BEEF-vdW predicts that a neutral Sc vacancy in Sc2TaRh9 [P4/mmm] (48-atom cell, from the pure elements) (remark: doubtful: it includes the strain energy of another functional's geometry) has a formation energy of 4.09 eV.